DFT-LDA gives the (001) face of Sc$_2$TiMnSi$_2$ (No. 115) (7.0-Å-thick slab) (remark: doubtful: it includes the strain energy of another functional's geometry) a surface energy per unit area of 1.3 J m-2. HSEsol gives PtTaNbS$_4$Se$_2$ (No. 8) a computed band gap of 0.0 eV.